DFT results

crystal, symmetry, case, functional, remark, result, experiment
Ge2BiSbTe5 (010), "Cm, No. 8", slab thickness = 12.1 Å, DFT (r2SCAN), -, mean distance to the closest neighbouring atom 2.793 Å; z_max − z_min of the slab's atomic positions 9.757 Å; closest atom–atom distance 2.720 Å, -
gamma-GaSe, "R3m, No. 160", "free-standing 2D crystal, 2-layer-thick film", r2SCAN+D3(BJ), -, electron effective mass m* 0.16 mₑ, -
Mg2SSe, "P3m1, No. 156", "bromine at the selenium position (site 1 of 2), site fraction 1/8", DFT-PBE, -, energy of substitution 1.66 eV, -
Al2TeS, -, free-standing 2D crystal, DFT (r2SCAN), doubtful, IP 5.21 eV, -
InI, Cmcm, -, PBE0@PBE, -, calculated direct band gap 2.431 eV, -
Ga4TeSeS2, -, free-standing 2D crystal, DFT (r2SCAN), -, formation energy -0.64 eV atom⁻¹, -
CaMgSi (calcium magnesium silicide), "Pnma, No. 62", "(010) facet, slab thickness = 8.8 Å", DFT-PBEsol, -, surface energy σ 1.07 J/m^2, -
In4O3Te3, Cm, -, PET-MAD-S 1.6 (machine-learned potential), -, atomic volume 23.1 Å³/atom, -
Pb4S2TeSe, Fmm2, -, DFT (r2SCAN), -, mass density 7.552 g cm⁻³; mean distance to the closest neighbouring atom 2.935 Å; cell parameter a 8.733 Å; b-axis lattice constant 12.32 Å; c-axis lattice parameter 8.988 Å; average distance between Te and its 6 nearest neighbours 3.158 Å, -
intermetallic Cu3Al, "P2_1/m, No. 11", -, PBEsol+D3(BJ), -, density of electronic states g(E) within roughly 0.4 eV on either side of the Fermi level 0.275 states/eV per atom, -
Sn2AsBr, "Pmn2_1, No. 31", -, r2SCAN+rVV10, doubtful: it includes the strain energy of another functional's geometry, formation energy -0.42 eV atom⁻¹, -
wurtzite InN (10-10), "P6_3mc, No. 186", slab thickness = 9.3 Å, revPBE+D3(BJ), -, E_vac − E_CBM 4.44 eV, InN (P63mc): electron affinity 5.8 eV
Cs2SnI6 double perovskite (111), -, slab thickness = 6.7 Å, DFT-PBE, -, calculated direct band gap 0.656 eV, -
Na3AgLi4S4 (sodium silver lithium sulfide), "P-43m, No. 215", -, SevenNet-0 (machine-learned potential), -, atomic volume 19.6 Å³/atom, -
Ge2SiC, "P3m1, No. 156", "manganese at the silicon position (next to 4 C), site fraction 1/8", DFT-PBEsol, -, density of electronic states g(E) within roughly 0.4 eV on either side of the Fermi level 0.170 states/eV per atom; spin polarisation near the Fermi level 15.50 %; net spin magnetisation per cell 4.465 Bohr magnetons; highest spin magnetic moment among all atomic sites 3.286 Bohr magnetons, -
PtGe4 (platinum germanide), "P4/nbm, No. 125", "(001) facet, slab thickness = 9.7 Å", DFT-PBEsol, -, surface energy σ 0.64 J/m^2, -